First-principles data

At the r2SCAN+rVV10 level, Cl-adsorbed ZrN(100) (θ = 14.3 Cl/nm², initially adsorbate-free surface) (in-plane supercell area: 0.84 nm2) (remark: a rebuilt layer, which a real surface needn't reach; its electronic state is in doubt; the slab may be too thin; this coverage is unstable against its neighbours, or a lower structure was missed) shows a mean net atomic charge (Bader) before modification, surface Zr that gains 2 added Cl neighbours of 1.99 e, a post-modification mean Bader charge of surface Zr bound to 2 added Cl of 2.36 e, a pre-modification average Zr–N back-bond distance (bonds that remain unbroken) at surface Zr sites that bind 2 added Cl of 2.268 Å and an average backbond length to N after the modification for surface Zr bound to 2 of the added Cl (intact backbonds only) of 2.329 Å. According to optB88-vdW//rev-vdW-DF2, adsorbed AlClI2 on Al-terminated NiAl(100) (remark: the same calculation in rev-vdW-DF2 missed its lab check; some starts fell apart, so it may be short-lived) has an adsorption energy ΔE_ads (exothermic negative) of -3.11 eV and a ΔEf [Al(s), HCl(g), HI(g), H2(g) reference] of -6.16 eV. According to ωB97X-D3(BJ), the gas-phase insertion Ta(CH3)3Cl2 + GeH2 → Ta(GeH2Cl)(CH3)3Cl (remark: the bond is only partly broken in the product) has a 298 K reaction entropy at 1 bar of -186.3 J/(mol K) and a ΔZPE of reaction of 22.4 kJ/mol. At the PBEsol on r2SCAN+rVV10 geometries level, a shorted capacitor of polar (Pca21) Hf0.5Zr0.5O2 (111) between Pt(111) electrodes (6 cation planes thick, ordered alloy, fcc Pt strained to fit the film, abrupt single-domain model, polarization counted from cubic fluorite, with 1 O added for each outermost cation at its top interface, polarized away from the top interface) (remark: not checked against measurements; an electrode reconstructed) shows an out-of-plane electric field Ez inside the film (negative if antiparallel to P) of -3.9 MV/cm.